Calculated properties

near-interface H interstitial in nitrided SiO$_{2}$/4H-SiC on the polar faces, 1.1 Å into the amorphous SiO2 from interface 1, the Si face, (0001), of 4H-SiC against nitrided SiO2, bonded to 1 C at charge +2, bonded to 1 Si at charge -1 / TASK (remark: one site in one model; shallow levels aren't counted) / trap charge state in equilibrium with E$_{F}$ at E$_{v}$ of 4H-SiC 1 e / stable charge q for a Fermi energy at the 4H-SiC conduction-band edge -1 e
amorphous SiO$_{2}$ with a surface OH density of 4.1 nm⁻², etch step (*O)SiF3 + FNO(g) → *ONO + SiF4(g) (FNO breaking the last Si-O back bond; once the site has reacted with 2 HF), at the Si that starts bonded to F at 1.56, F at 1.57, F at 1.57 and O at 1.60 Å, whose 1.60 Å bond breaks, 1.45 nm² cell / r2SCAN+rVV10 (remark: one patch of a glass that a learned potential made; one site of one small amorphous model; the surface is metastable, as it has a lower form) / highest occupied level of the slab relative to the vacuum level before reaction -8.19 eV / energy of the lowest unoccupied state of the initial slab, referenced to vacuum -1.76 eV / top of the slab's occupied states relative to vacuum at the end of the step, with any evolved gas removed -7.75 eV / vacuum-aligned lowest unoccupied level of the product slab, free of gaseous products -4.23 eV
wurtzite GaN (P63mc), Os on Ga's site, net spin 1 μB at charge +2 and 0 μB at charge +1 / HSE06 hybrid DFT (remark: such values missed their lab check) / FWHM at 0 K of the luminescence from electron capture by a centre of charge +2 0.40 eV / full width at half maximum of the emission band at 0 K for hole capture at charge +1 0.38 eV
a single Al adatom at a B step (with a triangular microfacet), with Si in every second site of its edge, of Al(111) / DFT (PBEsol) (remark: the same calculation in r2SCAN+rVV10 missed its lab check on barriers; the added element's arrangement is assumed) / upper-terrace diffusion barrier (hopping) 0.104 eV / activation energy for adatom hopping along the foot of the step 0.386 eV / downhill hopping barrier across the step, from the upper edge 0.02 eV / additional step-edge barrier for hopping down, taken as descent saddle energy minus terrace saddle energy -0.188 eV / step-down diffusion barrier via atomic exchange, relative to the upper-edge site 0.049 eV / E$_{ES}$ (exchange), descent saddle relative to terrace saddle -0.158 eV
self-trapped holes (a peroxide at charge +2) in amorphous In-Ga oxide (In:Ga = 1:1), on atoms within a few Å of an O site at the top of the valence band, originally bonded to Ga at 1.88 Å, In at 2.06 Å, In at 2.08 Å / r2SCAN meta-GGA (remark: a learned potential made the glass; not checked against measurements, and a related check on crystals missed; a single hole may be bound too weakly; one site in one model) / (+1/0) charge transition level below the CBM 1.34 eV / (+1/0) charge transition level above the VBM 0.14 eV
all-amorphous HfO$_{2}$-on-SiO$_{2}$ stack, interstitial H (charge -1; 0.9 Å into the amorphous SiO2 from the interface; nearest its centre are H at 0.0 Å, Si at 1.6 Å and Hf at 2.0 Å) in a stack / PBEsol on HSE06 geometries (remark: atoms' shifts narrowly missed their lab check; one small model of the interface) / defect-induced O 1s core-level binding energy shift (initial-state approximation, single atom at 2.4 Å from the defect centre, higher-valued of 2 groups there) -0.19 eV / average initial-state O 1s BE shift due to the defect for 2 atoms 3.1 Å from its center -0.06 eV / defect-induced O 1s core-level binding energy shift (initial-state approximation, single atom at 3.2 Å from the defect centre, lower-valued of 2 groups there) -0.75 eV / defect-induced O 1s core-level binding energy shift (initial-state approximation, single atom at 3.2 Å from the defect centre, higher-valued of 2 groups there) -0.08 eV / initial-state Si 2p binding energy shift due to the defect, for a single atom 3.2 Å from the defect centre -0.53 eV / initial-state Si 2p binding energy shift due to the defect, for a single atom 3.3 Å from the defect centre -0.08 eV
atomic Cl adsorbed on Al-terminated θ-CuAl2(001) precovered with 2.7 Al per nm², 1.46 nm² cell / r2SCAN+rVV10//rev-vdW-DF2 (remark: the same calculation in rev-vdW-DF2 missed its lab check on clean surfaces) / adsorption energy E$_{ads}$ (negative = bound) -4.40 eV / adsorption energy difference from the bare surface (positive if weaker) -0.49 eV
a-InGaZnO$_{4}$ (low density, 5.24 g/cc), Zn atom (bonded to 5 O; to 4 O without the defect; 2.49 Å from the defect) at interstitial H (charge -1; as a hydroxyl; nearest metals Ga at 2.4 Å, Zn at 2.5 Å, Ga at 2.6 Å, Zn at 2.6 Å and Zn at 3.0 Å) / r2SCAN meta-GGA (remark: not checked against measurements; a learned potential made the glass; metals trap two of the electrons, and in HSE06 such forms are almost never as stable as charge +1; includes a lasting rearrangement of the glass; without the cell's charged background, about 0.2 eV higher per unit of positive charge; with the core hole its sign may differ) / Zn 1s binding energy shift in the initial-state approximation, relative to the Zn mean in the pristine film -0.76 eV / initial-state Zn 1s core-level shift (CLS) from the same atom's binding energy in the pristine structure -0.70 eV
the reaction CH3CH* → CH3C* + H* on Mo(110) / RPBE//rev-vdW-DF2 (remark: not checked against measurements) / energy of reaction with all species adsorbed separately -0.84 eV
rutile TiO$_{2}$ with 2 Ti replaced by Al and 2 by Ta in a supercell of 8 formula units, lowest arrangement found, stress-free, space group Imma, the ideal rutile cell's axes a ≤ b, single domain at 0 K and fixed strain / r2SCAN+rVV10 with PBEsol's Born charges and ε∞ (remark: this method missed its lab check; undoped rutile TiO2 comes out much too soft) / mean static relative permittivity 64.1 / static relative permittivity along the a axis 51.4 / static relative permittivity along the b axis 51.4 / static ε$_{r}$ along c 89.5
bare p(2×2) reconstruction of Si(100), dimers buckled, reaction HfCl3* → HfCl2* + Cl* (further dissociation; following HfCl4 → HfCl3* + Cl*; the grafted Hf is bonded to two Si of the surface), 1.18 nm² cell / HSE06-D3(BJ)//r2SCAN+rVV10 (remark: not checked against measurements) / E$_{rxn}$ -0.18 eV / ΔE$_{r}$ (product at best site found) -0.30 eV
monoclinic HfO2 (P21/c), interstitial Ti, charge +3, spin 1/2, about C1 symmetry, nucleus: Hf with 7 O at 2.02 to 2.27 Å and 1 Ti at 2.69 Å, 2.69 Å from the atom with the most spin / r2SCAN on HSE06 geometries (remark: hardly checked against measurements for such a metal; the isotropic part lacks core polarization) / Hf-177 isotropic HFCC -5.72 MHz / dipolar ¹⁷⁷Hf hyperfine coupling constant T (A∥ = a$_{iso}$ + 2T) 2.69 MHz
*CH$_{3}$CH → *CH$_{3}$ + *CH on the Al-terminated (110) facet of Al$_{3}$Ti / RPBE//rev-vdW-DF2 / energy barrier for the surface reaction from the adsorbed initial state 1.39 eV
Al$_{7}$BN$_{8}$ (Cm), C$_{\mathrm{Al}}$ defect, an ordered alloy, on the 4b site with 4 N neighbours at a mean 1.90 Å, with the pure elements as reservoirs / r2SCAN with HSE06 band edges (remark: not checked against measurements) / formation energy ΔE$_{f}$ with the Fermi level at the center of the bandgap 5.73 eV / lowest-formation-energy charge state at midgap 1 e
gas-phase TeO$_{2}$(OH)$_{2}$ fragmenting into TeO(OH)$_{2}$ and atomic oxygen / r2SCAN-D4//ωB97X-D3(BJ) (remark: not checked against measurements) / bond dissociation energy D_0 2.24 eV
the gas-phase dissociation SeH(vinyl) → SeH + C2H3 / CCSD(T)//ωB97X-D3(BJ) (remark: not checked against measurements) / bond dissociation energy D_0 3.07 eV
gas-phase dissociative electron attachment e⁻ + Mo(allyl)2 → Mo(allyl) + allyl⁻ / B2GP-PLYP-D3(BJ)//ωB97X-D3(BJ) (remark: not checked against measurements; a ground state's spin is unsure) / thermodynamic threshold energy at 0 K 2.87 eV
direct dissociation of CO* to adsorbed C and adsorbed O over Ru(10$\bar{1}$5) / rev-vdW-DF2 (remark: this method missed its lab check) / energy barrier for the surface reaction from the adsorbed initial state 0.89 eV / E$_{TS}$ − E(gas-phase reactant) -1.28 eV
aluminum nitride, H$_{\mathrm{i}}$ defect, net spin 0 μB at charge +1 and 1 μB at charge 0, in a metastable form at charge 0 / DD-r2SCAN (remark: one charge is never the lowest (negative U); from an extrapolated curve; such barriers missed their lab check, and real ones can be far lower) / classical e⁻ capture barrier (CCD curve crossing, q$_{initial}$ = +1) 0.02 eV / activation barrier for capture of an electron at charge +1, Marcus model 0.05 eV / Marcus barrier for valence-band hole capture by the 0 charge state 2.19 eV
cadmium selenide (P6$_{3}$mc), IDB*-type inversion domain boundary on the (10$\bar{1}$0) plane, after sliding sideways from the ideal structure / r2SCAN meta-GGA (remark: not checked against measurements) / planar fault energy 93.6 mJ/m²
rhombohedral LaAlO3 (R-3c), interstitial Ti / r2SCAN with HSE06 band edges (remark: a lower state may be missing; the guest may have taken a host atom's site; less sure for a partly filled d or f shell; r2SCAN misplaces the host's 4f levels; the host's gap may be too narrow) / (+4/+2) charge transition level above the VBM 3.09 eV / (+4/+2) charge transition level below the CBM 2.23 eV
cubic BAs (F-43m), Si on As's site, charge -1, no free-carrier scattering, 1e20 defects/cm³ / HSE06 (partly with r2SCAN force constants) + T-matrix and Boltzmann transport (remark: the same calculation in r2SCAN missed its lab check on dopants that give free carriers) / phononic thermal conductivity k$_{ph}$ at 200 K 371 W/(m K) / phononic thermal conductivity k$_{ph}$ at 400 K 227 W/(m K) / phononic thermal conductivity k$_{ph}$ at 600 K 175 W/(m K)
pair of neutral Ag and W atoms in vacuum, lowest electronic state found, classical scattering by the repulsive part of the potential, Ag striking W at rest, by laboratory energy / scalar-relativistic r2SCAN (remark: not checked against measurements) / nuclear contribution to the stopping cross section at 159 eV 380 eV Å² / nuclear contribution to the stopping cross section at 476 eV 748 eV Å² / nuclear contribution to the stopping cross section at 1587 eV 1470 eV Å² / nuclear contribution to the stopping cross section at 4760 eV 2510 eV Å²
adsorbed Cl monomer on clean NiSi(010) (Miller indices referred to the Pnma cell with shortest edge b) / transition-state theory on r2SCAN+rVV10 (remark: this method missed its lab check on barriers; probably depends on the cell's size; the thin slab distorts; the surface is metastable, as it has a lower form) / surface-diffusion hop rate per path, lowest-barrier direction, 25 °C 32000 s⁻¹ / surface-diffusion hop rate per path, lowest-barrier direction, 100 °C 1.3e+06 s⁻¹ / surface-diffusion hop rate per path, lowest-barrier direction, 250 °C 8.8e+07 s⁻¹ / surface-diffusion hop rate per path, lowest-barrier direction, 400 °C 9.1e+08 s⁻¹
surface step TaF5* + SiI3* → TaF4* + SiFI3* on the silicon-terminated (10-12) face of TaSi2 / harmonic transition-state theory on rev-vdW-DF2 (remark: this method missed its lab check on barriers; further bonds break past the saddle) / 200 °C forward rate constant per site at unit coverages, log10(k/s⁻¹) 4.7 / 300 °C forward rate constant per site at unit coverages, log10(k/s⁻¹) 6.0 / 400 °C forward rate constant per site at unit coverages, log10(k/s⁻¹) 7.0 / common logarithm of the rate constant of the back reaction in s⁻¹ per site, at 300 °C and unit coverages 11.8
ZrBeSi (P63/mmc), r2SCAN structure / r2SCAN + Boltzmann transport with a constant mean free path (remark: not checked against measurements) / three-axis average of the transverse orbital MR at a field-mean free path product of 100 T nm 9.3 % / three-axis average of the transverse orbital MR at a field-mean free path product of 1000 T nm 180 % / orbital LMR at B × MFP = 100 T nm (mean of three axes) 6.0 % / orbital LMR at B × MFP = 1000 T nm (mean of three axes) 64 %
clean RuAl(110) surface after uptake of 16.0 O atoms/nm², reaction O(g) → O(surface), 1.00 nm² cell / RPBE//r2SCAN+rVV10 (remark: r2SCAN+rVV10 missed its lab check; a rebuilt layer, which a real surface needn't reach; r2SCAN+rVV10's magnetism here may be an artefact) / average reaction energy from zero to this coverage -6.17 eV
polar orthorhombic (Pca21) HfO$_{2}$ with In on 3.12% of the cation sites and Nb on 3.12% of the cation sites, stress-free, one quasi-random Hf30InNbO64 cell, single domain, axis 1 the long one and 3 along the polarization as counted from fluorite / HSE06 hybrid DFT (remark: not checked against measurements) / piezoelectric stress constant e33 -1.34 C m⁻² / piezoelectric stress constant e31 -2.13 C m⁻² / piezoelectric stress constant e32 -1.47 C m⁻² / piezoelectric stress constant e15 -0.35 C m⁻² / piezoelectric stress constant e24 0.55 C m⁻²
ZrB2 (P6/mmm), Ni migration by the vacancy mechanism, on Zr's site, paired with a vacancy of Zr / RPBE on r2SCAN geometries (remark: not checked against measurements; an upper bound; a lower path may be missing; activation energies built on it missed their lab check) / activation energy for migration within the (001) plane 3.98 eV / highest transition-state energy among the impurity hops, referenced to the ground-state impurity–vacancy complex 0.81 eV
gallium arsenide, N$_{\mathrm{As}}$-V$_{\mathrm{As}}$ pair, charge -1, C1 symmetry, local vibrational mode: the highest of 3 / r2SCAN meta-GGA / kinetic energy distribution (KED) fraction for the N atom in the defect 0.94 / mode KE fraction on one Ga (2.05 Å from defect N) 0.02 / tilt of the defect N atom's oscillation direction away from ⟨110⟩ 15 deg
bimolecular oxidative-addition reaction between Ru(CO)$_{4}$(g) and SiH$_{2}$Cl$_{2}$(g) producing Ru(SiH$_{2}$Cl)Cl(CO)$_{4}$(g) / CCSD(T)//ωB97X-D3(BJ) (remark: the same calculation in ωB97M-V missed its lab check on transition metals' reaction enthalpies) / Δ$_{r}$H(298 K) -97.8 kJ mol⁻¹
gaseous GaH3(NH3)⁻, doublet, in loosely held pieces, anion of: amminetrihydridogallium / ωB97X-D3(BJ) (remark: the ion is at best metastable) / shortest gallium–hydrogen distance 1.619 angstrom / Ga–N interatomic distance 3.686 angstrom